Calculated properties

We ran ωB97M-V//r²SCAN+rVV10 on (cyclopentadienyl)tris(dimethylamido)hafnium adsorbed on a full inhibitor layer of methanesulfonic acid (bound by MeSO3H + OH* → CH3SO3* + H2O; 3.4 per nm²), less one molecule per cell, on amorphous SiO₂ surface with an OH density of 4.1 nm⁻² (1.45 nm² supercell) (remark: not checked against measurements; one patch of a glass that a learned potential made; the slab has a lower form) and found that its molecular adsorption energy (negative if bound) is -0.81 eV.